DFT results

- wurtzite Zn0.67Mg0.33O with Na on 8.33% of the cation sites and compensating vacancies on 4.17% of the O sites, stress-free, one quasi-random Zn28Mg16Na4O46 cell, single domain: r2SCAN+rVV10 (remark: not checked against measurements) elastic constant C11 165 GPa, elastic constant C12 98 GPa, elastic constant C13 85 GPa, elastic constant C33 148 GPa, elastic constant C44 36 GPa
- pristine (110) surface of rutile SnO₂, ordered monolayer of the phosphonic acid C12H11O3P (R-PO(OH)2 → RPO3H* + H*, R = biphenyl-4-yl, H* on a surface anion), surface density 3.11 molecules per nm², 2 in each cell: optB88-vdW on rev-vdW-DF2 geometries (remark: not checked against measurements; sensitive to the slab's thickness; a proton has passed between the heads, so the equation gives their average form) reaction energy per molecule (from the uncoated surface and the gas, negative if favourable) -4.19 eV
- amorphous indium-gallium oxide (1:2 In:Ga), O atom (bonded to 1 In and 2 Ga; 2.04 Å from the defect) at interstitial H (charge +1; as a hydroxyl; nearest metals Ga at 2.4 Å, In at 2.6 Å, In at 2.7 Å, In at 3.0 Å and Ga at 3.1 Å): HSE06 on r2SCAN geometries (remark: such values missed their lab check; a learned potential made the glass) quadrupole coupling C_Q of ¹⁷O 4.83 MHz
- In₂O₃ in the amorphous state, O atom (bonded to 4 In at 2.12 to 2.36 Å), no defects, quench #7: LAK on r2SCAN geometries (remark: such values missed their lab check; a learned potential made the glass) quadrupole coupling C_Q of ¹⁷O -2.94 MHz
- bare Rh(111) surface, ordered monolayer of the alkyne C20H38 (R-C≡CH → RCC* + ½ H2, R = octadecyl): BEEF-vdW on rev-vdW-DF2 geometries (remark: not checked against measurements; a small difference, which magnifies errors) reaction energy per added molecule (on going from 4.02 to 4.60 per nm², negative if favourable) -3.0 eV, reaction energy per added molecule (on going from 4.60 to 5.36 per nm², negative if favourable) -3.3 eV
- amorphous SiO₂ with OSiMe3 and OH coverages of 2.1 and 2.1 nm⁻² respectively, recoil ejection of Si(OH)2 from the surface, center-of-mass impulse on Si(OH)₂ along the outward normal, with its Si atom 4.83 Å below the highest atom and 2 Si-O bonds to the substrate, cell area 1.45 nm², T = 0 K: HSE06 on r2SCAN geometries (remark: not checked against measurements; a learned potential made the glass) frozen-atom removal energy (to take neutral Si(OH)2 far away with every atom frozen) 10.55 eV
- initially bare HfN(100), after adsorbing 14.7 F per nm², 0.81 nm² cell: r2SCAN+rVV10 (remark: a rebuilt layer, which a real surface needn't reach; from a provisional projection; r2SCAN+rVV10's magnetism here may be an artefact) mean ICOHP of the intact back bonds to N before the modification (surface Hf bonded to 1 F of the added atoms) -4.08 eV, mean ICOHP of the intact back bonds to N after the modification (surface Hf bonded to 1 F of the added atoms) -4.13 eV
- an α-In2Se3-type monolayer of AlInTe3 (Te-Al-Te-In-Te from the bottom), relaxed from a polar start, fourfold metal below and sixfold above: HSE06 on r2SCAN+rVV10 geometries (remark: not checked against measurements; another form is lower than the polar one) valence band maximum relative to the vacuum above (at 0.23 of the way from Γ to M) -5.822 eV, conduction band minimum relative to the vacuum above (at M) -4.624 eV
- an O vacancy near the interface of ZrO2/SiO2 on Si(001), 1.8 Å into the amorphous ZrO2 from interface 3, the second interface of SiO2 with ZrO2, at a site bonded to 3 Zr: HSE06 hybrid DFT (remark: one site in one model) net spin moment (charge state 0) 0.00 μB, shortest distance across the vacancy, Zr-Zr (charge state 0) 3.17 Å
- the gas-phase dissociation Sc(NMe2)2(OH) → Sc(NMe2)(OH) + NMe2: B2GP-PLYP-D3(BJ)//ωB97X-D3(BJ) (remark: not checked against measurements) bond dissociation energy at 0 K 3.78 eV
- Ga₂O₃ in the amorphous state, O atom (bonded to 3 Ga; 2.98 Å from the defect) at an O vacancy holding one H (charge -1; as H on metal; the missing O was bonded to 3 Ga; nearest metals Ga at 1.4 Å, Ga at 1.7 Å, Ga at 2.1 Å, Ga at 3.1 Å and Ga at 3.5 Å): LAK on r2SCAN geometries (remark: such values missed their lab check; a learned potential made the glass; metals trap two of the electrons) quadrupole coupling C_Q of ¹⁷O 4.73 MHz
- cleavage reaction N₂H₄(a) → 2 NH₂(a) on the C₂H₅-covered Ru(101̄5) facet (5.9 C₂H₅ per square nanometre), A = 1.35 nm²: RPBE//rev-vdW-DF2 (remark: the layer has a lower arrangement that the search missed; the layer rearranges into a higher form than its reference, and a lower one may exist; the search may have missed a lower arrangement of the layer; the reactant is unbound in this method, so this means little) activation barrier from the adsorbed reactant 0.75 eV
- clean Ir(111) surface, band of the antisymmetric N-C stretch of CH3 bonded to N (mixed with the rock of CH3 bonded to N; the lower in wavenumber of 2 such; one mode per cell) at the reacting site before the step SiMe3* → SiMe2* + Me* (earlier: SiMe3(NMe2) dissociates at its bond to NMe2), simulation cell of 1.0 nm²: DFT (PBEsol) (remark: such values missed their lab check in r2SCAN+rVV10) harmonic wavenumber 986 cm-1
- amorphous indium-zinc oxide (2:1 In:Zn), In atom (bonded to 6 O; 3.61 Å from the defect) at an O vacancy holding one H (charge +1; as H on metal; the missing O was bonded to 3 In and 1 Zn; nearest metals In at 2.1 Å, Zn at 2.4 Å, In at 2.6 Å, In at 2.7 Å and In at 3.0 Å): r2SCAN meta-GGA (remark: not checked against measurements; a learned potential made the glass; includes a lasting rearrangement of the glass; without the cell's charged background, about 0.2 eV higher per unit of positive charge; with the core hole its sign may differ) initial-state In 1s binding-energy shift (relative to its element's mean in the defect-free film) -0.07 eV, initial-state In 1s binding-energy shift (relative to the same atom without the defect) 0.28 eV
- scandium trialuminide (Al3Sc) (space group Pm-3m, #221), Bi replacing Al, Δμ_i ≤ 0 and vacancy E_f ≥ 0 as the only bounds on the rich limits, no limits from other compounds: PBEsol on r2SCAN geometries (remark: not checked against measurements) solution energy (Al-rich, Bi from bulk Bi) 1.53 eV, solution energy (Sc-rich, Bi from bulk Bi) 0.90 eV
- aqueous conversion of Pt(OH)₄(H₂O)₂, NO₃⁻ and H⁺ into Pt(NO₃)(OH)₃(H₂O)₂ plus H₂O, ligand, in any protonation state: nitrate: ωB97M-V/C-PCM//B3LYP-D4 with no outer waters and a literature proton hydration energy (remark: not checked against measurements, and ωB97M-V/SMD's mean absolute error on binding constants is 9.3 log units) log10 of the equilibrium constant at 25 °C 4.0